Calculated properties

## V_Ge near the GeO2/Ge(001) interface, site with 4 bonded Ge neighbours, 5.1 Å into Ge from interface 1
DFT-HSE06 results
remark: one site in one model; not converged with the cell's size; this method missed its lab check; includes rebonding
vertical level above valence band of Ge (charge 0 to -1): 0.27 eV
relaxation energy after the vertical transition (charge 0 to -1): 0.12 eV
vertical level above valence band of Ge (charge -1 to 0): 0.00 eV
relaxation energy after the vertical transition (charge -1 to 0): 0.15 eV
mass-weighted displacement ΔQ between the charge states (0/-1): 5.1 amu^½ Å

## interstitial H near the interface of HfO2 on Ge(001), 0.2 Å into the Ge from interface 1, the upper (001) face of Ge against HfO2, bonded to 1 O at charge +1, bonded to 1 O at charge -1
DFT-HSE06 results
remark: one site in one model; one charge is only metastable; includes a wider rearrangement of the stack; its rebonding leaves an atom further out short of a bond; this method missed its lab check; includes rebonding
vertical level above valence band of Ge (charge 0 to +1): -0.41 eV
relaxation energy after the vertical transition (charge 0 to +1): 3.54 eV
mass-weighted displacement ΔQ between the charge states (+1/0): 22.3 amu^½ Å